First-principles data

## RhCuZn4 (Cmcm)
r2SCAN meta-GGA results
resistivity–mean free path product along the worst axis: 12.6 ×10⁻¹⁶ Ω m²

## Sr2RhZn5 (I4mm)
r2SCAN meta-GGA results
resistivity–mean free path product along the worst axis: 41.2 ×10⁻¹⁶ Ω m²

## SrAgAu2Al2 (P-3m1)
r2SCAN meta-GGA results
resistivity–mean free path product along the worst axis: 132 ×10⁻¹⁶ Ω m²

## tetragonal Sr2CuZn3Sn4 (No. 115)
r2SCAN meta-GGA results
resistivity–mean free path product along the worst axis: 37.5 ×10⁻¹⁶ Ω m²

## rhombohedral Ca4AuInPb2 (No. 166)
r2SCAN meta-GGA results
resistivity–mean free path product along the worst axis: 159 ×10⁻¹⁶ Ω m²

## hexagonal BiTi4N2S (No. 187)
r2SCAN meta-GGA results
resistivity–mean free path product along the worst axis: 21.9 ×10⁻¹⁶ Ω m²

## Fe5NiRh2 (I4/mmm)
r2SCAN meta-GGA results
resistivity–mean free path product along the worst axis: 14.6 ×10⁻¹⁶ Ω m²
spin polarisation of the current: 73 %

## ZrIn3 (I4/mmm)
r2SCAN meta-GGA results
resistivity–mean free path product along the worst axis: 19.4 ×10⁻¹⁶ Ω m²